Simulation summary

Formula & Space group & Case & Theory & Remark & Result \\
\hline
NaBa2O & Cmme & gap: HSE06 & an index that was given by hand & with an index that was given by hand & two-pitch best-focus delta of the mask 14.7 nm; film thickness required to reach an optical density of 3 at 193 nm 220 nm; dense L/S contrast of the mask 98.4 %; film RI at 193 nm 1.00; extinction coefficient k of the film at 193 nm 0.49 \\
rutile-type ruthenium(IV) oxide & - & gap: HSE06 & Meep, on PBEsol & - & two-pitch best-focus delta of the mask 9.9 nm; dense L/S contrast of the mask 100 % \\
BaAgGa6 & P4/mmm & gap: HSE06 & Meep, on r2SCAN & - & two-pitch best-focus delta of the mask 17.3 nm; dense L/S contrast of the mask 93.6 % \\
SmNi2Ge2 & I4/mmm & gap: HSE06 & Meep, on r2SCAN & - & two-pitch best-focus delta of the mask 6.5 nm; dense L/S contrast of the mask 94.6 % \\
CaAuBi & F-43m & gap: HSE06 & Meep, on PBEsol & - & two-pitch best-focus delta of the mask 13.8 nm; dense L/S contrast of the mask 92.7 % \\
Sc2Cu5Al5 & Pmmm & gap: HSE06 & Meep, on r2SCAN & - & two-pitch best-focus delta of the mask 14.3 nm; dense L/S contrast of the mask 92.6 % \\
YSc4S6 & Cmcm & gap: HSE06 & an index that was given by hand & with an index that was given by hand & two-pitch best-focus delta of the mask 13.5 nm; film thickness required to reach an optical density of 3 at 193 nm 57 nm; dense L/S contrast of the mask 98.8 %; film RI at 193 nm 3.60; extinction coefficient k of the film at 193 nm 1.71 \\
CaLa2C & P-3m1 & gap: HSE06 & Meep, on PBEsol & - & two-pitch best-focus delta of the mask 14.9 nm; dense L/S contrast of the mask 94.6 % \\
CuHg3Se4 & I-42m & gap: HSE06 & Meep, on r2SCAN & - & two-pitch best-focus delta of the mask 6.6 nm; dense L/S contrast of the mask 99.5 % \\
YRh3As2 & C2/m & gap: HSE06 & Meep, on r2SCAN & - & two-pitch best-focus delta of the mask 5.6 nm; dense L/S contrast of the mask 97.2 % \\
UIrGe & Pnma & gap: HSE06 & Meep, on r2SCAN & - & two-pitch best-focus delta of the mask 6.4 nm; dense L/S contrast of the mask 95.3 % \\
PrAlGe & I41md & gap: HSE06 & an index that was given by hand & with an index that was given by hand & two-pitch best-focus delta of the mask 14.9 nm; film thickness required to reach an optical density of 3 at 193 nm 68 nm; dense L/S contrast of the mask 93.8 %; film RI at 193 nm 0.90; extinction coefficient k of the film at 193 nm 1.67 \\